compound  system  functional  remark  ionisation energy (face with the higher vacuum level) [eV]  ionisation energy (face with the lower vacuum level) [eV]  electron affinity (face with the higher vacuum level) [eV]  electron affinity (face with the lower vacuum level) [eV]  theoretical band gap (counting any surface states) [eV]
vacuum-separated Hf$_{0.5}$Zr$_{0.5}$O$_{2}$ (001) slab containing 2 cation layers and constructed from the monoclinic structure (space group P21/c)  layered Hf/Zr ordering, 2 adsorbed H$_{2}$O per face, 27 Å² surface cell  r2SCAN+rVV10  not checked against measurements; sensitive to the arrangement of H; the k-mesh can miss a band edge  6.57  6.32  2.02  1.78  4.5